HSE predicts that a Zn–Ge defect pair (Zn$_{Si}$–Ge$_{Si}$) in c-silicon (charge -1, spin 1/2, about Cs symmetry, nucleus: Si with 4 Si at 2.36 Å, 3.81 Å from the atom with the most spin, mean of 2 alike) (remark: sensitive to the k-mesh) has a N↑ − N↓ in the atom's Voronoi cell of 0.034 electrons, a s-orbital spin population in the atom's PAW sphere of 0.002 electrons, a PAW-sphere p spin population of the atom of 0.014 electrons and a d-orbital spin population in the atom's PAW sphere of 0.001 electrons.
HSE predicts that Mn on Si's site in 4H-SiC (space group P63mc) (4H polytype, charge 0, spin 3/2, on the hexagonal site of Si, about C3v symmetry, nucleus: Mn with 4 C at 1.96 to 2.00 Å, part of the defect and with the most spin) (remark: may be spin-contaminated) has a N↑ − N↓ in the atom's Voronoi cell of 3.383 electrons, a s-orbital spin population in the atom's PAW sphere of 0.027 electrons, a PAW-sphere p spin population of the atom of 0.012 electrons and a d-orbital spin population in the atom's PAW sphere of 3.245 electrons.